r²SCAN run on hafnium zinc nitride (Hf₃ZnN) (Cmcm), (001) face finished: surface energy γ = 2.15 J m-2
r²SCAN run on Cu₅Au₆ intermetallic (Immm), (011) face finished: surface energy γ = 1.13 J m-2